formula  symmetry  system  method  remark  result
alpha-quartz SiO2  P3221  Hg on Si's site, charge -2, atom: Si with 4 O at 1.56 to 1.65 Å, 3.4 Å from the defect  DFT-r2SCAN  -  Bader charge of Si (ground state) 3.20 e; change in the Bader charge of Si (from the perfect crystal) -0.03 e
Si(100)-(2×1):H,OH with one of each on every dimer and all OH along the same edge of the row  -  surface Si atom (bonded to O and 2 Si, and to O of the adsorbate; 1.5 Å below the adsorbate-free surface's top heavy atom) beside reacted N2O (split into N2 (with no bond to the surface) and O (on Si)), coverage 0.85 per nm²  r2SCAN on r2SCAN+rVV10 geometries  other products may be lower  Bader charge of Si (ground state) 1.70 e; Bader charge of Si (with the core hole, counting its charge) 0.89 e